Computed values

Q: What does HSE06 ΔSCF on r2SCAN+rVV10 geometries give for a C atom (in C5H8O2; bonded to 3 H and C; one of 2 alike) of reacted acetylacetone (enol) (turned into C6H11O2 (with CH3 from the slab, on Si)) on CH3-functionalized a-SiO2 with 4.1 Si-CH3 sites per nm² (coverage 0.69 per nm²) (remark: not checked against measurements; one small patch, and a learned potential made the glass; other products may be lower)?
A: The C 1s core-level shift with respect to C bound to 3 H and one C in gas-phase acetylacetone, 1.50 Å from its non-hydrogen neighbour is -1.09 eV.